Computed values

the gas-phase dissociation IrCp(chd) → IrCp + chd, chd: 1,3-cyclohexadiene; B2GP-PLYP-D3(BJ)//ωB97X-D3(BJ) (remark: not checked against measurements); 0 K bond dissociation energy 5.20 eV
wurtzite AlN with 4.17% Ca and 2.08% Ta on the cation sublattice, stress-free, one quasi-random Al45Ca2TaN48 cell, uniform polarization reversal through the layered hexagonal structure; r²SCAN+rVV10 (remark: not checked against measurements); energy barrier for polarization reversal 205.1 meV per formula unit; energy of the switched state relative to the initial state, with the dopant sites unchanged 1.9 meV per formula unit; ½ΔP on switching, c-axis component 130.9 μC/cm²
amorphous In-Ga-Zn oxide (In:Ga:Zn = 3:2:1), In atom (neighbours O at 2.08, 2.12, 2.13 and 2.22 Å; nearest metal Ga at 2.95 Å; 5.17 Å from the defect) at an O vacancy (charge +1; the missing O was bonded to 1 In, 1 Ga and 1 Zn; nearest metals Zn at 2.1 Å, In at 2.4 Å, Ga at 2.4 Å, Ga at 2.6 Å and Zn at 3.2 Å); LAK on r²SCAN geometries (remark: a learned potential made the glass; this form is never the stable one in HSE06); s-projected atomic spin population (PAW sphere) 0.039 electrons; p spin population ρp inside the atom's PAW sphere 0.051 electrons; l = 2 spin population in the atom's PAW augmentation sphere 0.014 electrons
gas-phase reaction LaCp2F → LaCp2 + F; a collision-limit estimate on r²SCAN-D4//PBE0-D3(BJ) (remark: not checked against measurements); upper bound on log10(k∞/s⁻¹) at 200 °C -55.7; upper bound on log10(k∞/s⁻¹) at 300 °C -43.3; upper bound on log10(k∞/s⁻¹) at 400 °C -34.5